DFT results

At the LDA level, Mg2CdY3Cu3 (Amm2) (remark: doubtful: it includes the strain energy of another functional's geometry) shows an E_mix (ref. MgYCu and CdYCu, both P-62m) of -7.812 meV/atom.